Compound & Space group & Case & Theory & Remark & Result \\
\hline
Al & Fm-3m & Si-F pair (Si on Al's site and F off-centre on a vacant Al site), 108-site supercell, 4.48 Å apart, on lattice sites 4.88 Å apart, sharing 1 host neighbour, F beside 3 Al & PBEsol on rescaled r2SCAN geometries & the same calculation in r2SCAN missed its lab check on indium's pairs in Cu and Ag; takes r2SCAN's k-mesh correction, which is too large for this functional; may include binding to the vacancy beside F & binding energy (positive for attraction) 0.018 eV \\
single Pt atom on Se-deficient freestanding monolayer GaSe, one Se atom removed from the top surface & - & - & rev-vdW-DF2 on r2SCAN+rVV10 geometries & the same calculation in r2SCAN+rVV10 missed its lab check & binding strength at the deepest site, measured from the isolated atom (positive if bound) 7.00 eV \\
one Hf atom on free-standing pristine monolayer 1T-HfSe2 & - & - & rev-vdW-DF2 on r2SCAN+rVV10 geometries & the same calculation in r2SCAN+rVV10 missed its lab check; may not be converged & binding strength at the deepest site, measured from the isolated atom (positive if bound) 4.68 eV; transition-state energy relative to the isolated atom, for passage through the sheet -3.19 eV \\
single Ag adatom on free-standing monolayer h-BN with an H-terminated six-atom ring vacancy (6 rim atoms, one H each) & - & - & RPBE on r2SCAN+rVV10 geometries & the same calculation in r2SCAN+rVV10 missed its lab check & binding strength at the deepest site, measured from the isolated atom (positive if bound) -0.19 eV; transition-state energy relative to the isolated atom, for passage through the sheet 1.15 eV; ΔE$_{min}$ (ref. adatom on pristine sheet) -0.04 eV; energy at the top of the pass-through path measured from the adatom state on the pristine monolayer 0.92 eV \\